Calculations on orthorhombic ordered PdGe0.5Si0.5 (Pmn2_1, no. 31) (-2% biaxial strain in the (100) plane) with PBEsol yield a lattice constant a of 3.583 Å, a lattice constant b of 5.575 Å, a lattice constant c of 6.032 Å, a density of 8.644 g/cm³, a mean distance to the nearest neighbour of 2.447 Å and a shortest distance from Si to its first shell of neighbours of 2.413 Å.
Calculations on cubic intermetallic MnCoIn2 (Fm-3m, no. 225) (at 3 GPa) with PBE yield a lattice constant a of 6.365 Å, a density of 8.849 g/cm³, a mean distance to the nearest neighbour of 2.756 Å and a mean distance from the Co site to its 8 nearest neighbours of 2.756 Å.
Calculations on rhombohedral ordered In0.5Al0.5P0.5Sb0.5 (R3m, no. 160) (at 3 GPa) with PBEsol yield a lattice constant a of 4.197 Å, a lattice constant c of 20.44 Å, a density of 4.707 g/cm³, a mean distance to the nearest neighbour of 2.451 Å and a mean distance from the Al site to its first shell of neighbours of 2.331 Å.
Calculations on orthorhombic ordered CrZr0.5Ti0.5N2 (Pmm2, no. 25) (+0.5% uniaxial strain along [010]) with PBEsol yield a lattice constant a of 3.047 Å, a lattice constant b of 4.293 Å, a lattice constant c of 5.865 Å, a density of 6.474 g/cm³, a mean distance to the nearest neighbour of 2.069 Å and a shortest distance from N to its first shell of neighbours of 2.027 Å.
In experiments on unstrained YTaO4 (phase not stated), the density is 7.5 g/cm³ (Nb-activated phosphor). Calculations on monoclinic YTaO4 (yttrium tantalum oxide) (C2/m, no. 12) (-3% uniaxial strain along [100]) with PBE yield a lattice constant a of 13.17 Å, a lattice constant b of 4.029 Å, a lattice constant c of 7.233 Å, a density of 6.016 g/cm³, a mean distance to the nearest neighbour of 1.978 Å and a shortest distance from Ta to its first shell of neighbours of 1.847 Å.
Calculations on a 2D sheet of In6Se5S (-2% uniaxial strain along a shortest lattice vector) with r2SCAN yield a lattice constant a of 3.931 Å, a lattice constant b of 20.94 Å, a mean distance to the nearest neighbour of 2.612 Å, a height between the outermost atoms of 5.401 Å, a shortest distance from In to its first shell of neighbours of 2.538 Å and a longest distance from In to its first shell of neighbours of 2.797 Å.
Calculations on tetragonal Ba2PbSn3O9 (barium lead tin oxide) (P4/mmm, no. 123) (at 5 GPa) with r2SCAN yield a lattice constant a of 4.079 Å, a lattice constant c of 12.23 Å, a density of 8.014 g/cm³ and a mean distance to the nearest neighbour of 2.203 Å.
With PBE, we obtain for rhombohedral CoNi3Si4 (cobalt nickel silicide) (R3, no. 146) (+3% biaxial strain in the (0001) plane) a lattice constant a of 6.551 Å, a lattice constant c of 7.514 Å, a density of 6.196 g/cm³, a mean distance to the nearest neighbour of 2.369 Å, a shortest distance from Ni to its first shell of neighbours of 2.382 Å and a longest distance from Ni to its first shell of neighbours of 2.881 Å.
With PBEsol, we obtain for MnNi3F8 (P2/m) (-0.8% biaxial strain in the (001) plane) a lattice constant a of 4.648 Å, a lattice constant b of 3.066 Å, a lattice constant c of 9.471 Å, a density of 4.713 g/cm³, a mean distance to the nearest neighbour of 1.996 Å and a shortest distance from F to its first shell of neighbours of 1.982 Å.
Calculations on Mn4FeGe3 (P-31m) with PBE yield a lattice constant a of 7.137 Å and a lattice constant c of 4.917 Å.
With PBEsol, we obtain for orthorhombic ZrTa3Si4 (zirconium tantalum silicide) (Pmm2, no. 25) (at 4.5 GPa) a lattice constant a of 3.585 Å, a lattice constant b of 7.521 Å, a lattice constant c of 4.601 Å, a density of 9.991 g/cm³, a mean distance to the nearest neighbour of 2.588 Å and a shortest distance from Ta to its first shell of neighbours of 2.569 Å.
Calculations on MnFe3 (P4/mmm) (+1% biaxial strain in the (110) plane) with PBE yield a lattice constant a of 4.017 Å, a lattice constant c of 2.830 Å, a density of 8.090 g/cm³, a mean distance to the nearest neighbour of 2.457 Å, a shortest distance from Fe to its first shell of neighbours of 2.457 Å and a longest distance from Fe to its first shell of neighbours of 2.457 Å.
With PBE, we obtain for YLuSi2O7 (C2) (-0.8% biaxial strain in the (001) plane) a lattice constant a of 6.812 Å, a lattice constant b of 8.926 Å, a lattice constant c of 4.818 Å, a density of 5.004 g/cm³, a mean distance to the nearest neighbour of 1.749 Å and a shortest distance from O to its first shell of neighbours of 1.638 Å.
With r2SCAN, we obtain for a 2D sheet of WMoReS6 (tungsten molybdenum rhenium sulfide) (-2.4% uniaxial strain in its plane, at right angles to a shortest lattice vector) a lattice constant a of 3.264 Å, a lattice constant b of 16.39 Å, a mean distance to the nearest neighbour of 2.384 Å, a height between the outermost atoms of 3.083 Å, a shortest distance from W to its first shell of neighbours of 2.390 Å and a longest distance from W to its first shell of neighbours of 2.416 Å.
Calculations on rhombohedral ordered AlP0.2As0.8 (R3m, no. 160) (+0.5% biaxial strain in the (0001) plane) with PBEsol yield a lattice constant a of 4.007 Å, a lattice constant c of 48.69 Å, a density of 3.425 g/cm³, a mean distance to the nearest neighbour of 2.436 Å, a shortest distance from As to its first shell of neighbours of 2.456 Å and a longest distance from As to its first shell of neighbours of 2.460 Å.
Calculations on rhombohedral ordered Mg1.5Zn0.5SnO4 (R-3m, no. 166) with PBEsol yield a lattice constant a of 6.093 Å, a lattice constant c of 14.84 Å, a density of 5.261 g/cm³, a mean distance to the nearest neighbour of 2.007 Å, a shortest distance from O to its first shell of neighbours of 1.974 Å and a longest distance from O to its first shell of neighbours of 2.100 Å.
With PBE, we obtain for tetragonal AgCuGa2Se4 (silver copper gallium selenide) (I-4, no. 82) (+2% biaxial strain in the (001) plane) a lattice constant a of 5.958 Å, a lattice constant c of 11.06 Å, a density of 5.301 g/cm³, a mean distance to the nearest neighbour of 2.495 Å, a shortest distance from Se to its first shell of neighbours of 2.469 Å and a longest distance from Se to its first shell of neighbours of 2.654 Å.
Calculations on orthorhombic Ga3As2Sb (Imm2, no. 44) (-0.75% biaxial strain in the (001) plane) with PBEsol yield a lattice constant a of 4.082 Å, a lattice constant b of 12.23 Å, a lattice constant c of 5.845 Å, a density of 5.470 g/cm³, a mean distance to the nearest neighbour of 2.474 Å and a shortest distance from Ga to its first shell of neighbours of 2.450 Å.
Calculations on rhombohedral LaV12B6 (lanthanum vanadium boride) (R-3m, no. 166) with PBE yield a lattice constant a of 10.13 Å and a lattice constant c of 7.922 Å.
With PBEsol, we obtain for monoclinic Ti2VCN2 (C2/m, no. 12) (-0.5% biaxial strain in the (100) plane) a lattice constant a of 5.144 Å, a lattice constant b of 8.824 Å, a lattice constant c of 5.112 Å, a density of 5.660 g/cm³, a mean distance to the nearest neighbour of 2.056 Å and a shortest distance from Ti to its first shell of neighbours of 2.077 Å.
Calculations on Cs2Pt (P63/mmc) with PBEsol (remark: doubtful) yield a lattice constant a of 5.664 Å, a lattice constant c of 7.701 Å and a mean distance to the nearest neighbour of 3.445 Å.
Calculations on GeSi5C6 (P3m1) with PBE yield a lattice constant a of 3.122 Å, a lattice constant c of 15.32 Å, a density of 3.661 g/cm³, a mean distance to the nearest neighbour of 1.903 Å, a shortest distance from C to its first shell of neighbours of 1.883 Å and a longest distance from C to its first shell of neighbours of 2.004 Å.
Calculations on trigonal La3Fe5GeO14 (P3, no. 143) with PBE+U yield a lattice constant a of 8.278 Å and a lattice constant c of 5.241 Å.
With PBEsol, we obtain for monoclinic ordered W0.75Mo0.25Si2 (C2/m, no. 12) (+0.75% uniaxial strain along [010]) a lattice constant a of 12.37 Å, a lattice constant b of 3.224 Å, a lattice constant c of 8.440 Å, a density of 8.992 g/cm³, a mean distance to the nearest neighbour of 2.590 Å and a shortest distance from Si to its first shell of neighbours of 2.577 Å.